compound, system, method, remark, result
bare W(110) surface, "reaction MoF6 → MoF5* + F* at a full inhibitor layer of bis(dimethylamino)dimethylsilane (bound by SiMe2(NMe2)2 → SiC4H12N* + C2H6N*; 1.3 per nm²), 1.48 nm² cell, gas at 10 Pa", transition-state theory on rev-vdW-DF2//r2SCAN+rVV10, "not checked against measurements; an unconfirmed saddle; other bonds change too; the inhibitors move aside, over an unknown barrier; with estimated vibrations", "log10 of the first-order rate constant for reaction of the adsorbed species, in s⁻¹, at 400 °C 12.5"
gas-phase dissociation In(C5Me5)Me → InMe + C5Me5, -, PBE0-D3(BJ)//ωB97X-D3(BJ), not checked against measurements, 0 K bond dissociation energy 0.95 eV
the gas-phase dissociation Ru(allyl)Br(CO)⁺ → Ru(allyl)Br⁺ + CO, -, ωB97M-V//ωB97X-D3(BJ), not checked against measurements; a ground state's spin is unsure, E_diss at 0 K 1.55 eV
"MFM capacitor at V = 0 (film: Pca21 Hf0.5Zr0.5O2 (001), both electrodes: Mo (110))", "8 cation planes thick, ordered alloy, bcc Mo strained to fit the film, abrupt single-domain model, polarization counted from cubic fluorite, with 1/2 N added for each outermost cation at its top interface, polarized toward the top interface", LDA on r2SCAN+rVV10 geometries, not checked against measurements; includes any change in the interface's reconstruction, uncorrected reaction energy for N uptake by the stoichiometric interface from N2 at 0 K -2.55 eV per N added
W_In + H near the interface of amorphous HfO2 on amorphous In3GaZn2O8, 1.3 Å into the amorphous In3GaZn2O8 from interface 1, TASK, one site in one model; a metastable level in HSE06; the glass itself may hold the carrier; includes a wider rearrangement of the stack; its depth differs with its charge; the same calculation in HSE06 missed its lab check, "trap energy E_T − E_V for the +3/+2 transition, with respect to the a-In3GaZn2O8 valence band 1.86 eV"
clean (100) surface of TiN, "reaction [C4H9S]* + RuO4 → [C4H9S]ORuO3* at a full inhibitor layer of butanethiol (bound by BuSH → C4H9S* + ½ H2; 5.6 per nm²), 1.78 nm² cell", optB88-vdW//r2SCAN+rVV10, not checked against measurements; the reference layer relaxed to a lower form; the top may be a constrained point on the way into the layer, TS energy relative to separated reactants 0.58 eV
the gas-phase reaction cyclo[CH(CH(CH3)2)CH2CH2CH(CH3)CH2CH2] → cyclo[CH(CH3)CH2CH2CHCH2CH2] + CH3CHCH3, -, a collision-limit estimate on r2SCAN-D4//PBE0-D3(BJ) with Lindemann falloff, not checked against measurements, decadic logarithm of the maximum rate coefficient in s⁻¹ at 300 °C in 100 Pa of N2 -5.8
"originally adsorbate-free Ge(100) with buckled dimer rows in p(2×2) order, with 6.3 HBr nm⁻² added by adsorption", 1.28 nm² cell, r2SCAN+rVV10, "a rebuilt layer, which a real surface needn't reach; this method missed its lab check on level shifts", "valence band maximum of the slab's upper half relative to vacuum -6.02 eV; lowest unoccupied state in the upper half of the slab, referenced to the vacuum level -4.55 eV"
electron-attachment-induced fragmentation of vapor-phase LuOCl into LuCl⁻ and neutral O, -, CCSD(T)//ωB97X-D3(BJ), not checked against measurements, "E_th (thermochemical, 0 K) 5.06 eV"
SiF2N(CH3)2 dissociation into N(CH3)2 and SiF2 on the Si-terminated (011) surface of IrSi (lattice axes b < a < c), -, harmonic transition-state theory on RPBE//rev-vdW-DF2, -, "log10(k_1/s⁻¹), forward step, T = 200 °C 8.5; log10(k_1/s⁻¹), forward step, T = 300 °C 9.4; log10(k_1/s⁻¹), forward step, T = 400 °C 10.0; log10 of the reverse rate constant in s⁻¹ at 300 °C, per site at unit coverages 8.4"
N_O in a-InGaZnO4 (cooling rate 3 K/ps), "at an O site originally bonded to Ga at 1.82 Å, Zn at 1.91 Å, In at 2.07 Å, Fermi level at the conduction band minimum, against ½N2 and ½O2", r2SCAN, "a learned potential made the glass; not checked against measurements, and a related check on crystals missed; one site in one model", charged-state formation energy (q = +1) 5.13 eV
surface reaction cyclo[CH(SiCl)CHCHCHCH]* → cyclo[CH(Si)CHCHCHCH]* + Cl* on a δ-Ni2Si(100) surface terminated by Ni (axes chosen so that b < a < c), -, optB88-vdW//rev-vdW-DF2, "the same calculation in rev-vdW-DF2 missed its lab check; no saddle, as the path falls straight to the products", "maximum energy along the proposed reaction path, relative to the adsorbed reactant 0.00 eV"
a-Al2O3 with an OH site density of 7.2 sites/nm², "reaction CH3O3S* + H2 → MeSO3H + H* at a full inhibitor layer of methanesulfonic acid (bound by MeSO3H + OH* → CH3SO3* + H2O; 3.6 per nm²), 1.11 nm² cell, gas at 10 Pa", transition-state theory on HSE06-D3(BJ)//r2SCAN+rVV10, r2SCAN+rVV10 missed its lab check on layers' densities and losses; one patch of a glass that a learned potential made; the reference surface relaxed to a lower form; the slab has a lower form, Arrhenius activation energy for desorption of the gaseous product at 250 °C 1.26 eV; common logarithm of k_des in s⁻¹ for the volatile product at 250 °C 5.8
gaseous SiMe2(NH2), name: amidodimethylsilicon, ωB97M-V//ωB97X-D3(BJ), -, "change in cation energy upon geometry optimization from the neutral structure -1.18 eV; E(anion, optimized) − E(anion, neutral geometry) -0.62 eV"
"fluorinated wurtzite ZnO(0001), with 5.6 bridging F per nm², after adsorbing 1.8 HF per nm²", "removal of one surface atom as H2O(g), 1.08 nm² cell", rev-vdW-DF2//r2SCAN+rVV10, "not checked against measurements; a rebuilt layer, which a real surface needn't reach; an upper bound; the polar slab has an unscreened field", "lowest removal energy found among the sites, with any ligands supplied by the surface 1.93 eV"
Ru solute at the Σ9(114)[1-10] STGB in bcc Mo, "substituting for Mo 1.9 Å from the boundary plane, one solute atom per 0.84 nm²", r2SCAN, this method missed its lab check, energy change on moving the solute from a substitutional site in bulk Mo to the segregation site -0.66 eV
"H2PO4⁻ attack on Zn(OH)(H2O)2–OZn(OH)(H2O)2 with Zn–O bond rupture in water (molecular model of indium, gallium, zinc or tin oxides such as IGZO or ITO)", "3 further explicit waters, etchant at 1 mol/L, a path on which the metal first binds the new group", ωB97M-V/C-PCM//B3LYP-D4, "this method missed its lab check; includes the metal's uptake of water; the metal may hold too few waters; forms with a further bridge, which can be much lower, were left out", "ΔG(separated reactants → reactant complex) at 25 °C -25.3 kJ/mol; free energy of the Zn–O bond-forming transition state TS1 relative to the isolated reactants at 25 °C -9.6 kJ/mol; free-energy difference at 25 °C (first intermediate, with the bond intact and a non-water entering group attached to the metal, minus separated reactants) -50.1 kJ/mol; Gibbs free energy of the second intermediate (bond intact, new non-water ligand on the metal) relative to the separated reactants at 25 °C -40.8 kJ/mol; TS3 free energy vs. free reactants (Zn-O bond rupture, 25 °C) -14.0 kJ/mol; relative free energy of the product complex (PC) at 25 °C, with the sum of the isolated reactants set to zero -28.7 kJ/mol"
wet-etch step in which HCl in water breaks the Ta-O bond of the Ta2O5 cluster model TaO(OH)2-OTaO(OH)2, "3 further explicit waters, etchant at 1 mol/L, its parts already together, a path on which the metal first binds the new group", ωB97M-V/SMD//B3LYP-D4, "this method missed its lab check; includes the metal's uptake of water; the metal may hold too few waters; forms with a further bridge, which can be much lower, were left out", "electronic energy of the reactant complex relative to the isolated reactants -159.3 kJ/mol; relative electronic energy of TS1 (Ta–Cl bond forming, separated reactants = 0) -129.0 kJ/mol; electronic energy of the intermediate (bond intact, new non-water ligand on the metal) relative to separated reactants -162.0 kJ/mol; electronic energy of the product complex relative to the isolated reactants -131.0 kJ/mol"
the gas-phase reaction MoOF4 + HOSiH2OSiH2OH → Mo(OSiH2OSiH2OH)(OH)F4, second reactant: a molecular model of a pair of neighbouring silanols; surface modeled: silica, PBE0-D3(BJ)//ωB97X-D3(BJ) (ωB97X-V for some structures), "not checked against measurements; a proton relay through the neighboring OH wasn't searched, and can be far lower", H(TS) − H(separated reactants) at 298 K on the singlet (S = 0) surface 73.4 kJ/mol
solution-phase reaction H2O2 + GeF2(GeH3)2 → H2O + GeF2(GeH3)(OGeH3) (solvent: water), "undissociated molecules at 1 mol/L in pure water, no explicit solvent", DLPNO-CCSD(T)/CBS//B3LYP-D4 plus ωB97M-V/SMD solvation, checked against only a few measurements, change in Gibbs energy on reaction at 25 °C -383.1 kJ/mol
monoclinic HfO2(001) on amorphous SiO2, added Hf atom (bonded to 6 O at 1.98 to 2.22 Å; 1.1 Å into the amorphous SiO2 from the interface) at interstitial Hf (charge 0; 1.1 Å into the amorphous SiO2 from the interface) in a stack, HSE06, one small model of the interface; includes a wider rearrangement of the stack; atoms move off their sites, Hf IAO charge (ground state) 1.61 e
SiH2Cl2 on clean monoclinic ZrO2(-111), "coverage 0.75 per nm², intact", RPBE-D3//r2SCAN+rVV10, "not checked against measurements; at best metastable, as a reacted form is lower in r2SCAN+rVV10", "electronic adsorption energy ΔE_ads, exothermic negative -1.02 eV"
"anatase TiO2:Al,V (1 Al and 1 V at Ti sites, 16-formula-unit cell)", "lowest arrangement found, stress-free, space group P1, the ideal anatase cell's axes a ≤ b, single domain at 0 K and fixed strain", PBEsol, "the same calculation in r2SCAN+rVV10 missed its lab check; the cell is polar, so this may be a frozen ferroelectric's response", a-axis large-signal dielectric constant κ for a ±1 MV/cm field swing 54.2; P(1 MV/cm) − P(0) along a in the stiffer sense 4.54 μC cm⁻²; energy storage density (ESD) at 1 MV/cm in the stiffer of the ±a directions 2.25 J/cm³; ΔP_a at E = 1 MV/cm (softer polarity) 4.88 μC cm⁻²; a-axis stored energy density U at 1 MV/cm for the softer polarity 2.49 J/cm³
amorphous indium gallium zinc oxide with an atomic ratio of In:Ga:Zn = 1:3:2, "Ga atom (bonded to 5 O; to 4 O without the defect; 3.31 Å from the defect) at an O vacancy (charge +2; the missing O was bonded to 1 In, 1 Ga and 1 Zn; nearest metals Zn at 2.4 Å, In at 2.5 Å, Ga at 2.8 Å, Zn at 3.1 Å and Zn at 3.3 Å)", LAK on r2SCAN geometries, such values missed their lab check; a learned potential made the glass, ⁷¹Ga NMR quadrupolar coupling parameter C_Q 19.0 MHz